{"formula": "O interstitial defect in a low-density amorphous InGaZnO4 network (5.24 g cm⁻³)", "case": "at a site where it rests at charge 0 as a peroxide ion, with O bonded to Zn at 1.96 Å, Zn at 2.10 Å, In at 2.23 Å, and O bonded to Zn at 2.01 Å, In at 2.32 Å", "xc": "HSE06 (relaxed in HSE06)", "remark": "a learned potential made the glass; not checked against measurements, and a related check on crystals missed; the RPA puts such levels lower in energy; one site in one model", "(0/2-) level's depth below the conduction band minimum [eV]": 1.00}